Task: estimate the LDA on r²SCAN geometries result for the intrinsic SF on (111) in BN (boron nitride) (F-43m) (2% biaxial tensile strain in the plane).
Answer: step in an electron's potential energy across the fault (going towards the cation face) 0.106 eV

Task: estimate the transition-state theory with Eckart tunneling on r²SCAN-D4//ωB97X-D3(BJ) result for the abstraction reaction SiCl4 + H → SiCl3 + HCl in the gas phase.
Answer: log10 of the rate constant in cm³ molecule⁻¹ s⁻¹ (100 °C, high-pressure limit) -17.1, log10 of the rate constant in cm³ molecule⁻¹ s⁻¹ (200 °C, high-pressure limit) -15.6, log10 of the rate constant in cm³ molecule⁻¹ s⁻¹ (300 °C, high-pressure limit) -14.6 and log10 of the rate constant in cm³ molecule⁻¹ s⁻¹ (400 °C, high-pressure limit) -13.9

Q: What does DD-PBE0 on HSE06 geometries give for C on O's site in MgO (Fm-3m) (charge 0, spin 1, about D3d symmetry, nucleus: O with 6 Mg at 2.10 Å, 5.95 Å from the atom with the most spin, mean of 6 alike)?
A: The isotropic ¹⁷O hyperfine coupling a is -0.23 MHz, the axial ¹⁷O hyperfine coupling b (A∥ = a + 2b) is -0.15 MHz, the quadrupole coupling eQVzz/h of ¹⁷O is -0.01 MHz and the net spin on the atom (in its Voronoi cell) is 0.001 electrons.

Task: estimate the a collision-limit estimate on PBE0-D3(BJ) result for the gas-phase reaction BCl2(NEtMe) → BCl(NEtMe) + Cl (remark: not checked against measurements).
Answer: log10 of an upper bound on the high-pressure rate constant in s⁻¹ (200 °C) -37.1, log10 of an upper bound on the high-pressure rate constant in s⁻¹ (300 °C) -27.6 and log10 of an upper bound on the high-pressure rate constant in s⁻¹ (400 °C) -20.9